Computed values

Cu3Ba2O5 [No. 65] | HSE06 | Λ at κ_cum/κL = 0.5 (HSE06 phonon BTE, 300 K) 18.5 nm | relative contribution of four-phonon processes to the scattering of heat-carrying modes at 300 K, from the Boltzmann transport equation with HSE06 7.0 %
HgAg2SiSe2S2 [No. 5] | HSE06 | computed bandgap 1.22 eV
FeO [No. 15] | Boltzmann equation in r2SCAN+U | relative contribution of phonon coherences to the lattice thermal conductivity at 300 K (BTE, r2SCAN+U) 3.47 % | mean fractional phonon linewidth ⟨Γ/ω⟩ at T = 300 K from r²SCAN+U 3.4 %
Co4YPr [No. 216], (111) face | r2SCAN | γ_surf 1.11 J/m^2